Simulation summary

RePd5 (Cmmm), +2.4% biaxial strain in the (001) plane | PET-OMat-S (machine-learned potential) | energy relative to the unstrained cell: 11.69 meV/atom | mean in-plane stress, positive in tension: 4.908 GPa
InHg2CuS4 (Cm, no. 8), -1.2% biaxial strain parallel to (100) | N12 | energy relative to the unstrained cell: 2.499 meV/atom | mean in-plane stress, positive in tension: -1.242 GPa
Zr27O49 (P3m1, no. 156), +0.8% biaxial strain parallel to (11-20) | MACE-MPA-0 (machine-learned potential) | energy relative to the unstrained cell: 1.267 meV/atom | mean in-plane stress, positive in tension: 2.087 GPa
Li3SeH (Pm-3m), -0.5% biaxial strain in the (111) plane | PET-OMat-S+D3(BJ) (machine-learned potential) | energy relative to the unstrained cell: 0.202 meV/atom | mean in-plane stress, positive in tension: -0.598 GPa
SnZrSSe3, freestanding sheet, +2% in-plane uniaxial strain perpendicular to the shortest lattice vector, other dimensions fixed | MACE-MPA-0 (machine-learned potential) | energy relative to the unstrained cell: 2.490 meV/atom | uniaxial stress, positive in tension: 0.916 N/m
Ruddlesden-Popper Ba2SnO4 (I4/mmm), +1.5% shear strain between [110] and [001] | rigid-ion Morse (force field) | energy relative to the unstrained cell: 0.351 meV/atom | shear stress: 0.458 GPa
Ti3HfO8 (Cm, no. 8), -1% biaxial strain parallel to (001) | PET-OMat-S (machine-learned potential) | energy relative to the unstrained cell: 1.879 meV/atom | mean in-plane stress, positive in tension: -2.424 GPa
chromium monoxide (P42/mmc, no. 131), -0.8% biaxial strain parallel to (001) | MACE-MPA-0 (machine-learned potential) (remark: doubtful: it relaxed to a cell whose proportions differ from the given one's by over 8%) | energy relative to the unstrained cell: 1.109 meV/atom | mean in-plane stress, positive in tension: -1.720 GPa
C3H6N8 (P-1, no. 2), +1% biaxial strain parallel to (001) | r²SCAN+D4 | energy relative to the unstrained cell: 0.223 meV/atom | mean in-plane stress, positive in tension: 0.400 GPa
Mg6MnO8 (Fm-3m), -0.5% uniaxial strain along [001] | PET-OMat-S (machine-learned potential) | energy relative to the unstrained cell: 0.165 meV/atom | uniaxial stress, positive in tension: -1.045 GPa
UNa2F8 (I4/mmm, no. 139), (001) biaxial strain, ε∥ = +3.6%, ε⊥ = 0 | r²SCAN+D3(BJ)+SOC | energy relative to the unstrained cell: 5.586 meV/atom | mean in-plane stress, positive in tension: 1.593 GPa
Hf2Ge (I4/mcm, no. 140), [110] axis strained uniaxially by +3% | r²SCAN+D3(BJ)+SOC (remark: doubtful) | energy relative to the unstrained cell: 11.51 meV/atom
Si (Pm-3m), +2.25% biaxial strain in the (001) plane, other dimensions held | r2SCAN (remark: doubtful: the k-mesh, or the interpolation on it, may be too coarse) | energy relative to the unstrained cell: 13.97 meV/atom | mean in-plane stress, positive in tension: 5.523 GPa
pyrite-type lead(IV) oxide, [001] axis strained uniaxially by +4.5% | r2SCAN | energy relative to the unstrained cell: 10.92 meV/atom | uniaxial stress, positive in tension: 6.217 GPa
Ge2SeTe (Cm, no. 8), +1.5% biaxial strain parallel to (001) | PBEsol | energy relative to the unstrained cell: 2.375 meV/atom | mean in-plane stress, positive in tension: 1.108 GPa
Ni14PtFe (Amm2, no. 38), -2.25% biaxial strain parallel to (100) | EAM (force field) | energy relative to the unstrained cell: 14.85 meV/atom | mean in-plane stress, positive in tension: -10.04 GPa
BaZrO3 (I4/mcm), +6.75% shear strain between [100] and [001] | WC | energy relative to the unstrained cell: 17.51 meV/atom | shear stress: 5.821 GPa
InAg2SeS2 (Cc, no. 9), +2% biaxial strain parallel to (001) | r2SCAN | energy relative to the unstrained cell: 4.632 meV/atom | mean in-plane stress, positive in tension: 1.586 GPa
Mo12NbTa (R-3, no. 148), (0001) biaxial strain, ε∥ = +1.5%, ε⊥ = 0 | r2SCAN (remark: doubtful) | energy relative to the unstrained cell: 12.69 meV/atom
carbon ditelluride (Pbcn, no. 60), +0.8% biaxial strain parallel to (001) | rVV10 | energy relative to the unstrained cell: 0.232 meV/atom | mean in-plane stress, positive in tension: 0.137 GPa
Au5Pt (P-62m, no. 189), [1-100] axis strained uniaxially by -1% | EAM (force field) | energy relative to the unstrained cell: 0.502 meV/atom | uniaxial stress, positive in tension: -0.313 GPa
Al3B2Sb5 (I-4m2, no. 119), -4.5% biaxial strain parallel to (001) | r2SCAN (remark: doubtful: two programs disagree under PBEsol) | energy relative to the unstrained cell: 40.89 meV/atom
BaRh3Zn2 (P6/mmm), -3.6% biaxial strain in the (0001) plane, other dimensions held | r²SCAN+SOC | energy relative to the unstrained cell: 42.45 meV/atom | mean in-plane stress, positive in tension: -11.52 GPa
hexaindium heptasulfide (P21/m, no. 11), +0.75% biaxial strain parallel to (001) | r2SCAN | energy relative to the unstrained cell: 0.613 meV/atom | mean in-plane stress, positive in tension: 0.620 GPa